First-principles data

Pt2ZrIn [P63/mmc] by r2SCAN meta-GGA => interband ε2 at 3 eV 16, interband ε2 at 5 eV 8.9
trigonal lead europium sulfide PbEu2S3 [P-3m1, trigonal] by r2SCAN+rVV10 => interband ε2 at 3 eV 1.2, interband ε2 at 5 eV 16
Ir4InB4 [P42/n] by r2SCAN meta-GGA => interband ε2 at 3 eV 16, interband ε2 at 5 eV 9.9
monoclinic MnH2Te2 [C2/m, monoclinic] by r2SCAN+rVV10 => interband ε2 at 0.5 eV 17, interband ε2 at 0.75 eV 5.9, interband ε2 at 1 eV 11, interband ε2 at 1.25 eV 12, interband ε2 at 1.5 eV 7.1, interband ε2 at 2 eV 7.6
monoclinic rhodium selenide RhSe4 [P21/c, monoclinic] by r2SCAN+rVV10 => interband ε2 at 0.5 eV 20, interband ε2 at 0.75 eV 16, interband ε2 at 1 eV 7.0, interband ε2 at 1.25 eV 5.1, interband ε2 at 1.5 eV 8.2, interband ε2 at 2 eV 13
LaRu2Ga5 [Immm] by r2SCAN meta-GGA => interband ε2 at 0.5 eV 64, interband ε2 at 0.75 eV 51, interband ε2 at 1 eV 35, interband ε2 at 1.25 eV 27, interband ε2 at 1.5 eV 24, interband ε2 at 2 eV 16
cubic RuCuZnGa intermetallic [F-43m, cubic] by r2SCAN meta-GGA => interband ε2 at 0.5 eV 26, interband ε2 at 0.75 eV 28, interband ε2 at 1 eV 21, interband ε2 at 1.25 eV 17, interband ε2 at 1.5 eV 17, interband ε2 at 2 eV 12
orthorhombic La2Mg4PdAu intermetallic [Amm2, orthorhombic] by r2SCAN meta-GGA => interband ε2 at 3 eV 7.2, interband ε2 at 5 eV 5.3
TaMn4Ru [F-43m] by r2SCAN meta-GGA => interband ε2 at 3 eV 23, interband ε2 at 5 eV 11
hexagonal TiRhIn intermetallic [P-62m, hexagonal] by r2SCAN meta-GGA => interband ε2 at 3 eV 17, interband ε2 at 5 eV 7.4
Sr2GaTiO6 [Fm-3m] by r2SCAN meta-GGA => interband ε2 at 3 eV 0.07, interband ε2 at 5 eV 3.0
Sc4RhPt2 [R-3m] by r2SCAN meta-GGA => interband ε2 at 0.5 eV 19, interband ε2 at 0.75 eV 29, interband ε2 at 1 eV 32, interband ε2 at 1.25 eV 35, interband ε2 at 1.5 eV 25, interband ε2 at 2 eV 13
tetragonal HfRhPd2 intermetallic [P4/mmm, tetragonal] by r2SCAN meta-GGA => interband ε2 at 3 eV 31, interband ε2 at 5 eV 9.5
orthorhombic YbSeO4 [Cmcm, orthorhombic] by r2SCAN meta-GGA => interband ε2 at 0.5 eV 12, interband ε2 at 0.75 eV 7.8, interband ε2 at 1 eV 5.8, interband ε2 at 1.25 eV 2.1, interband ε2 at 1.5 eV 0.46, interband ε2 at 2 eV 0.00
MgIn15Sn4 [P4/mmm] by r2SCAN meta-GGA => interband ε2 at 0.5 eV 199, interband ε2 at 0.75 eV 93, interband ε2 at 1 eV 68, interband ε2 at 1.25 eV 49, interband ε2 at 1.5 eV 33, interband ε2 at 2 eV 18
tetragonal strontium yttrium antimonide SrYSb [I4/mmm, tetragonal] by r2SCAN+rVV10 => interband ε2 at 3 eV 10, interband ε2 at 5 eV 7.4
tetragonal TaW2Mo3 intermetallic [P4/mmm, tetragonal] by r2SCAN meta-GGA => interband ε2 at 0.5 eV 21, interband ε2 at 0.75 eV 20, interband ε2 at 1 eV 29, interband ε2 at 1.25 eV 36, interband ε2 at 1.5 eV 35, interband ε2 at 2 eV 22
tetragonal Sr3Au2 intermetallic [P4/mbm, tetragonal] by r2SCAN meta-GGA => interband ε2 at 3 eV 3.2, interband ε2 at 5 eV 3.1
hexagonal lanthanum platinum boride LaPt2B [P6222, hexagonal] by r2SCAN meta-GGA => interband ε2 at 3 eV 12, interband ε2 at 5 eV 9.4
orthorhombic MgAu2In intermetallic [Pmmn, orthorhombic] by r2SCAN meta-GGA => interband ε2 at 3 eV 6.3, interband ε2 at 5 eV 3.2
SmZn3 [Pnma] by r2SCAN meta-GGA => interband ε2 at 0.5 eV 55, interband ε2 at 0.75 eV 47, interband ε2 at 1 eV 39, interband ε2 at 1.25 eV 38, interband ε2 at 1.5 eV 25, interband ε2 at 2 eV 22
Ni3CuGe [Cmcm] by r2SCAN meta-GGA => interband ε2 at 3 eV 10, interband ε2 at 5 eV 8.1
monoclinic Zr2Au intermetallic [C2/m, monoclinic] by r2SCAN meta-GGA => interband ε2 at 3 eV 16, interband ε2 at 5 eV 7.9
Sc4RhAg3 [P4/mmm] by r2SCAN meta-GGA => interband ε2 at 3 eV 8.1, interband ε2 at 5 eV 6.7